Within DFT-r2SCAN, beryllium diffusion via vacancies in ruthenium aluminide (Pm-3m, No. 221) (replacing ruthenium, with a ruthenium-site vacancy as its partner) (remark: this method missed its lab check; an upper bound) is found to have an activation energy of diffusion at a fixed vacancy concentration of 2.10 eV. Within RPBE, Mo diffusion along the coincidence interface of Ru(0001) with Si-terminated 3C-SiC(111) (coincidence-site match of 4:3 surface cells, θ = 30°, SiC strain 1.4%, 1.4%) (remark: the same calculation in r2SCAN missed its lab check; an idealized interface) is found to have a segregation energy from its most stable site in bulk Ru (negative if bound) of -0.37 eV. Tungsten incorporated on the hafnium sublattice neighboring yttrium incorporated on the hafnium sublattice in HZO (Pc, No. 7) (polar orthorhombic phase, Hf and Zr in alternate (001) planes, charge -1, spin 1, about C1 symmetry, nucleus: W with 7 O at 2.03 to 2.29 Å, part of the defect and with the most spin) was studied in DFT-HSE06 (remark: transition-metal guests' couplings missed their lab check; much of the isotropic part may be the PAW potential's error; the PAW potential made test molecules' isotropic parts too large; the orbital term is left out, and may be large; the isotropic part lacks core polarization; in a test radical the isotropic part was over 25% off the all-electron value), where its isotropic ¹⁸³W hyperfine coupling a equals -181 MHz. Within DFT-HSE06, boron incorporated on the aluminum sublattice neighboring germanium incorporated on the aluminum sublattice in wurtzite aluminum nitride (charge 0, spin 1/2, about C1 symmetry, nucleus: N with 3 Al at 1.85 to 1.89 Å and 1 Ge at 2.03 Å, 2.03 Å from the atom with the most spin) (remark: this charge is never the stable one) is found to have an isotropic ¹⁴N hyperfine coupling a of 82.1 MHz, an axial ¹⁴N hyperfine coupling b (A∥ = a + 2b) of 7.79 MHz, a quadrupole coupling eQVzz/h of ¹⁴N of 1.44 MHz, a field-gradient asymmetry η of 0.20, a net spin on the atom (in its Voronoi cell) of 0.176 electrons and a net s spin on the atom (in its PAW sphere) of 0.027 electrons.